Simulation summary

Calculations on a Pt_Au⁰ center (next to 8 Au and 4 Pt) in PtAu₃ (Pmmm, no. 47) (Pt-rich limit, 32-atom supercell) with DFT-HSE06 (remark: doubtful: it includes the strain energy of another functional's geometry) yield a defect formation enthalpy ΔHf of 0.17 eV.
With PET-OMat-S (machine-learned potential), we obtain for an Inᵢ⁰ center in La₂IrIn₈ (P4/mmm, no. 123) (vs. pure elements, 33 atoms/cell) a defect formation enthalpy ΔHf of 1.03 eV.
Calculations on a V_N⁰ center in SrLa₂InN (P4/mmm, no. 123) (vs. pure elements, 30 atoms/cell) with optB88-vdW (remark: doubtful: it includes the strain energy of another functional's geometry) yield a defect formation enthalpy ΔHf of 4.08 eV.
Calculations on a V_Al⁰ center (site 1 of 5) in InAl₅Sb₆ (P3m1, no. 156) (vs. pure elements, 48 atoms/cell) with DFT-PBEsol (remark: doubtful) yield a defect formation enthalpy ΔHf of 2.24 eV.
With r²SCAN+SOC, we obtain for a V_Pt⁰ center (site 2 of 3) in WPt₅ (Cmmm, no. 65) (Pt-rich limit, 36-atom supercell) (remark: doubtful: it includes the strain energy of another functional's geometry) a defect formation enthalpy ΔHf of 1.18 eV.
With DFT-r2SCAN, we obtain for a V_Si⁰ center in Sr₂CaPt₇Si₂ (C2/m, no. 12) (vs. pure elements, 36 atoms/cell) a defect formation enthalpy ΔHf of 1.51 eV.
With SCAN+rVV10, we obtain for a Bᵢ⁰ center in SrAu₃In₃ (Pmmn, no. 59) (vs. pure elements, 28 atoms/cell) (remark: doubtful: it includes the strain energy of another functional's geometry) a defect formation enthalpy ΔHf of 1.89 eV.
Calculations on a neutral Rb vacancy (6-fold site) in Rb4PbBr6 (R-3c) (44-atom cell, from the pure elements) with DFT (LDA) (remark: doubtful: it includes the strain energy of another functional's geometry) yield a defect formation enthalpy ΔHf of 4.31 eV.
With PET-OMAD-S (machine-learned potential), we obtain for a V_As⁰ center (site 1 of 5) in InAl₇PAs₇ (Cm, no. 8) (vs. pure elements, 32 atoms/cell) a defect formation enthalpy ΔHf of 3.64 eV.
With DFT-r2SCAN, we obtain for a V_Br⁰ center (site 1 of 2) in Rb₂WClBr₅ (I4mm, no. 107) (vs. pure elements, 36 atoms/cell) (remark: doubtful: a missing or small moment may come from starting with too little spin, or none) a defect formation enthalpy ΔHf of 2.72 eV.
With DFT-r2SCAN, we obtain for a neutral Cu vacancy in RuPt2CuAl2 (P-4m2) (24-atom cell, from the pure elements) a defect formation enthalpy ΔHf of 1.08 eV.
With PET-MAD-S 1.6 (machine-learned potential), we obtain for a neutral In-on-Ga antisite in CaIn2Ga2 (I4/mmm) (25-atom cell, from the pure elements) a defect formation enthalpy ΔHf of 0.25 eV.
With DFT-r2SCAN, we obtain for a V_Nb⁰ center (8-fold site) in Nb₇Ir₆ (R-3m, no. 166) (Ir-rich limit, 52-atom supercell) a defect formation enthalpy ΔHf of 2.30 eV.
With r²SCAN+SOC, we obtain for a neutral Zr vacancy (site 1 of 3) in Zr10Ga6C (P-31m) (34-atom cell, from the pure elements) (remark: doubtful: it includes the strain energy of another functional's geometry) a defect formation enthalpy ΔHf of 3.02 eV.
Calculations on a V_Sn⁰ center in CaSn₂Sb (P4/mmm, no. 123) (vs. pure elements, 32 atoms/cell) with DFT-HSE06 (remark: doubtful: it includes the strain energy of another functional's geometry) yield a defect formation enthalpy ΔHf of 0.12 eV.
Calculations on a V_In⁰ center (site 2 of 2) in In₃Al₂N₅ (Imm2, no. 44) (vs. pure elements, 30 atoms/cell) with DFT-PBEsol yield a defect formation enthalpy ΔHf of 6.36 eV.
With DFT-PBEsol, we obtain for an Alᵢ⁰ center in Zr₃AlS (Cmcm, no. 63) (vs. pure elements, 30 atoms/cell) a defect formation enthalpy ΔHf of 2.16 eV.
Calculations on a V_In⁰ center in SrInP (P3m1, no. 156) (vs. pure elements, 27 atoms/cell) with DFT-PBEsol (remark: doubtful) yield a defect formation enthalpy ΔHf of 1.28 eV.
Calculations on a neutral vanadium-on-Ti antisite defect in VTiTaO₆ (P4₂nm, no. 102) (vs. pure elements, 36 atoms/cell) with DFT-r2SCAN yield a defect formation enthalpy ΔHf of 2.19 eV.
Calculations on a V_Si⁰ center (site 1 of 7) in TaTi₇Si₇Ge (Pm, no. 6) (vs. pure elements, 32 atoms/cell) with optB88-vdW (remark: doubtful: it includes the strain energy of another functional's geometry) yield a defect formation enthalpy ΔHf of 1.58 eV.
With DFT (LDA), we obtain for a V_In⁰ center (site 8 of 8) in In₄P₃As (Pm, no. 6) (vs. pure elements, 32 atoms/cell) (remark: doubtful: it includes the strain energy of another functional's geometry) a defect formation enthalpy ΔHf of 3.87 eV.
With DFT-PBEsol, we obtain for a V_Al⁰ center in BaAlGe (P-6m2, no. 187) (vs. pure elements, 24 atoms/cell) a defect formation enthalpy ΔHf of 1.09 eV.
With DFT-r2SCAN, we obtain for a neutral Ge-on-Ag antisite (site 3 of 3) in Sr2Ag4SnGe3 (P-4m2) (30-atom cell, from the pure elements) (remark: doubtful) a defect formation enthalpy ΔHf of 0.12 eV.
With MACE-MPA-0 (machine-learned potential), we obtain for a V_Zr⁰ center (next to 2 C) in Zr₆CO (R32, no. 155) (vs. pure elements, 32 atoms/cell) a defect formation enthalpy ΔHf of 3.63 eV.